First-principles data

| crystal | space group | system | functional | remark | result |
|---|---|---|---|---|---|
| Ba3Sc2Cu2O5S2 | I4/mmm | neutral point defect Sc_{Cu}, 28-atom cell, μi = μi(pure element) | DFT (r2SCAN) | - | ΔEf 0.2 eV |
| Y5LuRu4Ni2 | I4/mmm | - | PET-OMat-S (machine-learned potential) | - | ΔEf -0.4 eV atom⁻¹ |
| Ca | - | (0001)-cut slab, ~13 Å thick | WC | - | D(E) averaged from about 0.2 eV below to about 0.2 eV above EF 1.387 states/eV per atom |
| RbScHgF6 | P312 | - | SOGGA | - | ΔEf -2.8 eV atom⁻¹ |
| Rb4Hg2O(110) slab | C2/m | slab thickness = 4.1 Å | hybrid DFT (HSE06) | - | calculated electronic band gap 0.0 eV |
| Au3In2Sn(010) slab | P21/m | slab thickness = 7.7 Å | HSE03 | doubtful | D(E) averaged from about 0.2 eV below to about 0.2 eV above EF 0.351 states/eV per atom |
| WNbS4 | P-6m2 | - | r²SCAN+D3(BJ) | - | D(E) averaged from about 0.4 eV below to about 0.4 eV above EF 0.366 states/eV per atom |
| MgZn2N2 | P-3m1 | (10-11) surface, 5.1 Å film | DFT (r2SCAN) | - | ionization energy 3.8 eV |
| TaNbWRu(110) slab | F-43m | slab thickness = 6.7 Å | DFT (r2SCAN) | - | surface energy 3.0 J/m² |
| SrCu2Se2(11-20) slab | P-3m1 | slab thickness = 6.2 Å | HISS | - | calculated electronic band gap 2.3 eV |
| MgV2O4 | I41/amd | point defect Cr_{V}, 1/8 substitution | DFT (r2SCAN) | doubtful | spin polarisation in the vicinity of the Fermi level -17.73 % |
| Hf3Nb2Mo3C4 | P3m1 | point defect Ta_{Nb} (next to 3 Hf, 3 Mo and 6 Nb), Ta doping level: 16.7% | DFT (PBEsol) | - | D(E) averaged from about 0.4 eV below to about 0.4 eV above EF 0.693 states/eV per atom |
| GeO | Pmn21 | sheet, 1 layer | rVV10 | - | electron affinity (EA) 2.9 eV |
| AlBiS2(001) slab | P2/c | slab thickness = 11.8 Å | rev-vdW-DF2 | doubtful | E_vac − EF 4.6 eV |
| Sc5Bi4Se(100) slab | I4/mmm | slab thickness = 8.3 Å | vdW-DF2 | - | E_vac − EF 3.9 eV |
| Ta2Mo5(001) slab | I4/mmm | slab thickness = 11.1 Å | PET-MAD-S 1.6 (machine-learned potential) | - | surface energy 3.6 J/m² |
| keithconnite (Pd20Te7) | - | point defect Ni_{Pd} (site 3 of 4), 1/20 substitution | DFT (PBEsol) | - | ΔE_sub 0.7 eV |
| Mn8Co(101) slab | I4/mmm | slab thickness = 9.4 Å | DFT (PBEsol) | doubtful | magnetic moment 0.3 μB/atom |
| Ti2Pt9Zn | P4/mmm | - | HSE12s | - | D(E) averaged from about 0.4 eV below to about 0.4 eV above EF 0.415 states/eV per atom |
| L10 FePt | P4/mmm | In substituting for Fe, 1 in 16 | r²SCAN+rVV10 | - | D(E) averaged from about 0.4 eV below to about 0.4 eV above EF 0.591 states/eV per atom; spin polarisation in the vicinity of the Fermi level -55.03 %; total spin magnetic moment of the cell 53.63 Bohr magnetons; maximum spin magnetic moment on a single atom 3.323 Bohr magnetons |
| Ca2RhAl3 | R-3m | neutral Ca-on-Al antisite, 24-atom cell, from the pure elements | hybrid DFT (HSE06) | doubtful: it includes the strain energy of another functional's geometry | ΔEf 2.2 eV |
| Ti8CuNi2Pt | I4/mmm | - | PET-OMat-S (machine-learned potential) | - | ΔEf -0.4 eV atom⁻¹ |
| BaSn2O3 | C2/c | - | DFT (r2SCAN) | doubtful | CBM effective mass 0.59 m_e |
| Pd3Cu | P63/mmc | (0001) surface, 8.9 Å film | DFT (LDA) | doubtful: it includes the strain energy of another functional's geometry | surface energy 1.8 J/m² |